DFT results

ordered W0.75Mo0.25O3 (space group Pmm2), vanadium incorporated on the tungsten sublattice (site 2 of 2), 1 of 6 replaced by r²SCAN -> lattice constant a 5.289 Å, lattice constant b 10.56 Å, lattice constant c 3.992 Å, mean distance from the doped site to its 5 nearest neighbours 1.822 Å, change in volume per atom -0.665 %
Cs2Fe2TeI7 (space group P1), close pair by HSE06 (remark: not the ground state; doubtful: it includes the strain energy of another functional's geometry) -> interaction energy of the pair (negative for attraction) -1.366 eV
ScRuNiSi2 (scandium ruthenium nickel silicide) (space group I-4m2), neutral nickel vacancy (V_Ni), 25-atom simulation cell, with respect to the elemental phases by r²SCAN -> formation energy 2.47 eV
3R-ScCuO2, lead incorporated on the scandium sublattice (Pb_Sc), 1 of 13 replaced by r2SCAN+rVV10 -> net spin moment of the cell 1 μB, largest spin moment on one atom 0.145 μB
ZrPtSi2 (zirconium platinum silicide) (space group Cmcm), (001) slab, 3.9 Å thick film by HSE06 -> density of states within about 0.2 eV of the Fermi level 0.386 states/eV per atom
Sc-Pt-Cu compound ScPtCu (space group I4mm), (100) slab, 6.7 Å thick film by GGA-PBEsol -> surface energy 1.85 J/m2
wurtz-stannite MgCu2SiS4, gallium incorporated on the magnesium sublattice (Ga_Mg), 1 of 4 replaced by SevenNet-0 (machine-learned potential) -> substitution energy 1.83 eV
Sr4TiCoO8 (strontium titanium cobalt oxide) (space group Cmmm), arsenic incorporated on the oxygen sublattice (As_O) (next to 1 Co), 1 of 16 replaced by r2SCAN+rVV10 (remark: doubtful: it includes the strain energy of another functional's geometry) -> substitution energy 5.97 eV
AuGaS2 (gold gallium sulfide) (space group Cc), germanium incorporated on the gallium sublattice (Ge_Ga), 1 of 8 replaced by B3LYP -> computed widest gap near the Fermi level 1.087 eV, computed gap between filled and empty levels 1.087 eV, net spin moment of the cell 1 μB, largest spin moment on one atom 0.179 μB
Pb5HgTe6 (lead mercury telluride) (space group C2/m), bromine incorporated on the tellurium sublattice (Br_Te) (site 1 of 2), 1 of 24 replaced by PET-MAD-S 1.6 (machine-learned potential) -> substitution energy -1.05 eV
Li2SiO3(110) slab (space group Cmc21), 9.3 Å thick film by r2SCAN+D3(BJ) (remark: doubtful: it includes the strain energy of another functional's geometry) -> surface energy 1.29 J/m2
Hf-Mo-Ru compound Hf2MoRu (space group P4/mmm), neutral boron interstitial defect (B_i), 32 atoms per supercell by GGA-PBEsol -> density of states within about 0.4 eV of the Fermi level 0.749 states/eV per atom
TlCrOsO6 (thallium chromium osmium oxide) (space group P312), (11-20) slab, 5.1 Å thick film by PBEsol+SOC -> electron affinity 5.08 eV
MnAu5Al (space group P4/mmm), Re substituting for Mn, 1 in 4 by BEEF-vdW -> density of states within about 0.4 eV of the Fermi level 0.436 states/eV per atom, spin polarisation near the Fermi level -1.12 %, largest spin moment on one atom 4.196 μB
Ga3Al3N5As (space group P3m1), neutral fluorine interstitial defect (F_i), 48-atom simulation cell, with respect to the elemental phases by GGA-PBEsol -> formation energy -3.72 eV
Ca2LaYIr2Zn2 (space group C2) by HSE06 -> density of states within about 0.4 eV of the Fermi level 0.514 states/eV per atom, energy of mixing from CaLaIrZn and CaYIrZn in the Amm2 structure 0.233 meV/atom
zinc-blende GaSb (space group F-43m), Zr substituting for Ga, 1 in 16 by r²SCAN -> lattice constant a 6.172 Å, mean distance from the doped site to its 4 nearest neighbours 2.816 Å, change in volume per atom 2.000 %
Sc-Zr-Ru-Ga compound ScZrRuGa (space group P4mm), (110) slab, 9.2 Å thick film by r²SCAN -> density of states within about 0.2 eV of the Fermi level 0.648 states/eV per atom
HfZrTa2Si2 (hafnium zirconium tantalum silicide) (space group I4mm) by PET-OMat-S (machine-learned potential) -> bulk modulus 156 GPa
Y-Co-Zn compound Y6Co2Zn (space group Immm), tantalum incorporated on the yttrium sublattice (Ta_Y) (13-fold site), 1 of 24 replaced by r2SCAN+SOC (remark: doubtful: it includes the strain energy of another functional's geometry) -> substitution energy 1.08 eV
NbB (space group I41/amd) by r²SCAN -> density of states within about 0.4 eV of the Fermi level 0.257 states/eV per atom
Ag-Sn compound AgSn4 (space group C2/m), neutral tin vacancy (V_Sn), 30-atom simulation cell, Sn-rich chemical potentials by r²SCAN -> formation energy 0.19 eV
Pd-Al compound PdAl2 (space group Fm-3m), iron incorporated on the aluminum sublattice (Fe_Al), 1 of 16 replaced by HISS -> density of states within about 0.4 eV of the Fermi level 0.329 states/eV per atom, spin polarisation near the Fermi level 0.10 %, net spin moment of the cell 3.154 μB, largest spin moment on one atom 3.225 μB
Y2CrFe3Co2C2 (space group Fmmm) by HSE06 (remark: doubtful: the cell isn't fully relaxed) -> computed band gap 0.00 eV
Sn2GeSeTe2 (space group P3m1) by LDA -> computed widest gap near the Fermi level 0.364 eV, computed gap between filled and empty levels 0.364 eV
β-Cr2N, tungsten incorporated on the chromium sublattice (W_Cr), 1 of 18 replaced by GGA-PBEsol -> density of states within about 0.4 eV of the Fermi level 1.025 states/eV per atom
B2 TiRu (space group Pm-3m), As substituting for Ru, 1 in 16 by GGA-PBEsol -> density of states within about 0.4 eV of the Fermi level 0.442 states/eV per atom
Mo2C (space group Pnnm), (110) surface, 10.4 Å film by r2SCAN+D3(BJ)-ATM -> work function 3.90 eV [expt.: Mo2C (phase not stated): work function 4.74 eV]
Ca2Zn6Si3 (space group P31m), neutral Zn-on-Ca antisite, 33-atom cell by r²SCAN (remark: doubtful: the cell's symmetry or starting geometry may have kept it from a lower structure) -> density of states within about 0.4 eV of the Fermi level 0.232 states/eV per atom
ordered WSe1.5Te0.5 (space group Pmm2), neutral tungsten vacancy (V_W) (site 4 of 4), 24 atoms per supercell by HSE06 -> computed gap between filled and empty levels 0.000 eV
Nb-Ru-Pd compound Nb2RuPd5 (space group Pbam), neutral palladium-on-ruthenium antisite defect (Pd_Ru), 32-atom simulation cell, with respect to the elemental phases by MACE-MPA-0 (machine-learned potential) -> formation energy 0.41 eV
Ta-Nb-W compound Ta2NbW5 (space group Pmm2), neutral tungsten-on-tantalum antisite defect (W_Ta) (12-fold site), 32 atoms per supercell by r2SCAN+SOC -> density of states within about 0.4 eV of the Fermi level 0.717 states/eV per atom